Computed values

Within GGA-PBE, tetragonal ordered Cs1.5Rb0.5PtCl6 (P-4m2) (shear strain of +6.75% between the [001] and [100] directions) (remark: doubtful) is found to have a me* of 0.99 m_e.